{"formula": "hexagonal Ru(0001) with a hexagonal Sr(0001) overlayer, coincidence cell 2", "xc": "r2SCAN+rVV10", "interface separation energy [J m-2]": 2.51, "d_min (film–substrate) [Å]": 2.92, "V_CPD [eV]": -2.20}
{"formula": "tetragonal InPS4(100) with an orthorhombic FeSe2(101) overlayer", "xc": "r2SCAN+rVV10", "interface separation energy [J m-2]": 0.359, "d_min (film–substrate) [Å]": 2.24, "potential step due to the interface dipole [eV]": -0.946}
{"formula": "zircon-type NbBO4(100) with a cubic CoSi2(111) overlayer", "xc": "r2SCAN+rVV10", "remark": "this method failed a lab check: work of separation", "interface separation energy [J m-2]": 1.41}
{"formula": "cubic FeS2(100) with a cubic Cu3TaSe4(110) overlayer, coincidence cell 2", "xc": "r2SCAN+rVV10", "interface separation energy [J m-2]": 0.714, "d_min (film–substrate) [Å]": 2.17, "potential step due to the interface dipole [eV]": -0.237}
{"formula": "tetragonal TiAl3(112) with a fcc Pt(111) overlayer", "xc": "r2SCAN+rVV10", "interface separation energy [J m-2]": 5.42, "d_min (film–substrate) [Å]": 2.53, "V_CPD [eV]": 1.59}
{"formula": "C2/m BiSe2(10-1) on P-3m1 ThCu2P2(0001)", "xc": "r2SCAN+rVV10", "interface separation energy [J m-2]": 0.769, "d_min (film–substrate) [Å]": 2.40, "potential step due to the interface dipole [eV]": 0.0772}
{"formula": "tetragonal BaNb4O6(100) with a fcc Al(110) overlayer, coincidence cell 4", "xc": "r2SCAN+rVV10", "interface separation energy [J m-2]": 2.01, "d_min (film–substrate) [Å]": 1.88, "V_CPD [eV]": 0.869}
{"formula": "I-43m Li3NbO4(100) on Im-3 IrP3(100)", "xc": "r2SCAN+rVV10", "interface separation energy [J m-2]": 0.716, "d_min (film–substrate) [Å]": 1.66, "potential step due to the interface dipole [eV]": -1.43}